Computed values

According to HSE06 on r2SCAN geometries, an O atom (bonded to 2 In and 2 Ga; 2.59 Å from the defect) at an O vacancy (charge 0; the missing O was bonded to 1 In and 2 Ga; nearest metals In at 1.7 Å, Ga at 1.8 Å, Ga at 2.6 Å, Ga at 3.1 Å and In at 3.8 Å) in amorphous 3:2:1 indium-gallium-zinc oxide (remark: such values missed their lab check; a learned potential made the glass) has a ¹⁷O quadrupolar coupling constant C_Q of -3.29 MHz. According to r2SCAN+rVV10, the reaction NH3 → NH2* + H* (dissociative adsorption) on pristine α-quartz SiO2(0001) reconstructed to close the surface with siloxane bridges (1.44 nm² cell) (remark: not checked against measurements; another bond may react more easily; may be largely strain) has a reaction energy ΔE (separated reactants → product) of 1.67 eV. According to r2SCAN+rVV10, the Rh(111)/Pca2_1-Hf0.5Zr0.5O2(111)/Rh(111) junction in short circuit (6 cation planes thick, ordered alloy, fcc Rh strained to fit the film, abrupt single-domain model, polarization counted from cubic fluorite, with 1/2 H added for each outermost cation at its top interface, polarized toward the top interface, at the interface that the polarization points away from) (remark: not checked against measurements) has a distance between the film's outermost cation plane and the first electrode plane of 2.87 Å, a buckling of the first electrode layer of 0.13 Å, a net Bader charge on the half of the electrode adjacent to the interface of 0.97 e/nm², a mean O Bader charge (outermost O sites of the film) of -1.22 e and a maximum protrusion of film oxygen beyond the film's outermost cations of 0.98 Å. According to HSE06+D3(BJ), a V_O–Cl complex near the a-Al2O3/1L-MoS2 interface (1.5 Å into the amorphous Al2O3 from interface 1) (remark: one site in one model) has a total spin moment in charge state +1 of 0.00 Bohr magnetons, a d_min of the Cl atom (bond to Al, q = +1) of 2.241 Å and a q_IAO(Cl), charge state +1 of -0.20 e. According to r2SCAN, an In atom (bonded to 6 O; 3.71 Å from the defect) at an O vacancy with one H 3.5 Å away (charge -1; as H on metal; the missing O was bonded to 3 In and 1 Zn; the metals nearest to the vacant site are In at 1.9 Å, In at 2.2 Å, In at 2.2 Å, In at 2.4 Å and Zn at 2.9 Å) in amorphous 4:2:3 indium-gallium-zinc oxide (remark: not checked against measurements; a learned potential made the glass; it may ionize in a larger cell; metals trap two of the electrons, and in HSE06 such forms are almost never as stable as charge +1; without the cell's charged background, about 0.2 eV higher per unit of positive charge; with the core hole its sign may differ) has an In 1s BE shift (initial state only) vs. mean In BE of the defect-free film of -0.35 eV and an initial-state ΔBE(In 1s) vs. the same atom without the defect of 0.00 eV. At the LAK ΔSCF on r2SCAN geometries level, an In atom (with a share of the trapped electrons; neighbours O at 2.08, 2.26, 2.28, 2.37 and 2.38 Å; nearest metal Ga at 2.72 Å; 1.91 Å from the defect) at an O vacancy (charge 0; the missing O was bonded to 2 In and 2 Ga; nearest metals Ga at 1.8 Å, In at 1.9 Å, Ga at 2.4 Å, In at 2.6 Å and Ga at 3.4 Å) in low-density non-crystalline InGaZnO4 (mass density 5.53 g/cm³) (remark: not checked against measurements; a learned potential made the glass) shows an In 3d BE shift vs. mean In BE of the defect-free film of -0.37 eV. According to r2SCAN+rVV10, the etch step (*Ge)(*GeF)GeF2 + HCl(g) → (*Ge)GeClF2 + *GeHF (HCl breaking the Ge-Ge chain bond; once the site has reacted with 1 F2) on (110)-oriented germanium in which every top surface atom carries one F atom (1.36 nm² cell) (remark: so low a frequency is only rough) has a ν_imag(TS) (lower bound) of 131 cm⁻¹. At the RPBE//rev-vdW-DF2 level, scission of surface-bound Ru(CH2CHCHCH2)(CO)3 into surface-bound Ru(CO)3 and CH2CHCHCH2 on Ru(0001) predosed with O to 10.1 atoms/nm² (1.59 nm² cell) (remark: the barrier may be too high, as the path starts above the reactants' lowest state; only an estimate, as no saddle converged; the top lies below the separated reactants or products) shows an apparent activation barrier, referenced to the gas-phase reactant of 0.94 eV and a coverage-induced shift of the transition-state energy from its clean-surface value, both relative to the gas phase of 2.25 eV. At the PBEsol on r2SCAN geometries level, Zn on Al's site in Ti2AlN [P63/mmc] (remark: not checked against measurements) shows a solution energy of Zn relative to bulk Zn and bulk Al of 0.51 eV. At the r2SCAN level, an O vacancy holding one H in amorphous In-Si oxide (In:Si = 5:1) (charge +1, with H bonded to In at 1.84 Å, In at 2.23 Å, and 2.65 Å from the nearest O) (remark: a learned potential made the glass; this method's wavenumbers just missed their lab check) shows a highest harmonic wavenumber of H of 1341 cm⁻¹ and a q_Bader(H) of -0.46 e. According to RPBE on r2SCAN+rVV10 geometries, the Pt(111)/Pca2_1-Hf0.5Zr0.5O2(111)/Pt(111) junction in short circuit (6 cation planes thick, ordered alloy, fcc Pt strained to fit the film, abrupt single-domain model, polarization counted from cubic fluorite, with Y in place of all the outermost cations and 1/2 O removed for each outermost cation at its top interface, polarized away from the top interface) (remark: not checked against measurements) has a through-thickness electric field in the film (positive along P, negative against it) of -6.1 MV/cm. At the transition-state theory on PBEsol level, a single chromium atom on the (110) face of rhodium (remark: the same calculation in r2SCAN+rVV10 missed its lab check on barriers) shows a single-path hopping rate in the most favorable direction at 25 °C of 6.4e+08 s⁻¹, a single-path hopping rate in the most favorable direction at 100 °C of 2.9e+09 s⁻¹, a single-path hopping rate in the most favorable direction at 250 °C of 1.6e+10 s⁻¹ and a single-path hopping rate in the most favorable direction at 400 °C of 4.3e+10 s⁻¹.